When Mo6SnSi [P4/mmm] is calculated with PBEsol, the energy of formation is 0.07 eV/atom. When SiF4 [C2/c] is calculated with HSE06+D3, the calculated band gap is 10.26 eV. We ran r2SCAN on TiTaCo [Fmmm] (+3% biaxial strain in the (010) plane) and found that its volume is 15.3 Å³/atom. When Zr2FeN [P63/mmc] is calculated with PET-OMat-S (machine-learned potential), the bulk modulus is 149 GPa. When A15 Nb3Sn [Pm-3n] (+1% biaxial strain in the (001) plane) is calculated with WC, the density of states within about 0.2 eV of the Fermi level is 1.385 states/eV per atom. We ran r2SCAN on Sn3Ge12Si [P3m1] and found that its energy of formation is 0.06 eV/atom. When TiVB2 [P21/c] is calculated with vdW-DF, the density of states within about 0.4 eV of the Fermi level is 0.441 states/eV per atom. When Sc3Rh2Pt [P4/mmm] is calculated with PET-OMAD-S (machine-learned potential), the volume is 16.5 Å³/atom. When La4PdAg3 [Pmm2] is calculated with HISS+SOC, the volume is 28.7 Å³/atom. We ran PBEsol on scheelite-type LuVO4 [I41/a] and found that its energy of formation is -3.05 eV/atom. When Rb2I3BrF2 [Pmm2] is calculated with SOGGA (remark: doubtful: it includes the strain energy of another functional's geometry), the energy relative to the I4mm order is -6.925 meV/atom. We ran EV93 on Cs2LiNF6 [Fm-3m] and found that its calculated smallest direct gap is 3.122 eV.